{"compound": "amorphous Hf2Si2O5N2", "system": "reaction Hf-O + H2O → Hf-OH + H-O of one molecule with one Hf-O bond, at one 2.02 Å bond picked for a low transition state, with the attacked Hf bonded to 3 O and 2 N, and the leaving O to 3 Hf at angles of 122° and 133° to the bond, in the product", "method": "r²SCAN+rVV10", "remark": "a learned potential made the glass; other bonds change too; the attacked bond doesn't fully break", "distance from the attacked Hf to the leaving O [Å]": 2.07, "distance from the attacked Hf to the molecule's O [Å]": 2.03, "distance from the molecule's O to the transferred H [Å]": 3.13, "distance from the leaving O to the transferred H [Å]": 0.99}